DFT results

[DFT-PBEsol] Rh2Ga2Sn (P-3m1): V/N = 16.8 A^3/atom
[DFT-PBEsol] Zr3HfO8 (Pmm2), +3% shear strain between [100] and [010] (remark: doubtful): hole effective mass mh* harmonically averaged over directions = 1.120 m_0
[BEEF-vdW] BiVCl6 (R-3), -2% uniaxial strain along [0001]: highest spin magnetic moment among all atomic sites = 1.856 μ_B, strain energy per atom = 1.354 meV atom⁻¹, σ (uniaxial, tension positive) = -0.760 GPa
[DFT (r2SCAN)] WHf3S4Se4 (Cm), Cm order with 50% unlike pairs: theoretical Eg = 0.00 eV
[PET-OMat-S (machine-learned potential)] NiLi₆ (R-3m): stiffness matrix element C44 = 5.01 GPa, Voigt-Reuss-Hill Poisson ratio ν_VRH = 0.379, polycrystalline longitudinal sound velocity = 4.434 km/s, speed of sound (shear waves, polycrystal) = 1.956 km/s, ΘD (elastic) = 262.1 K
[MACE-MPA-0 (machine-learned potential)] Hf₄InC₂Bi (P-6m2): V/N = 18.1 A^3/atom
[HSE06+D3(BJ)] Li2ZrBr6 (P-31m): theoretical Eg (direct) = 3.870 eV, hole effective mass mh* harmonically averaged over directions = 0.921 m_0
[HISS] Ti3SbO2 (P-3m1), at 3 GPa: V/N = 12.3 A^3/atom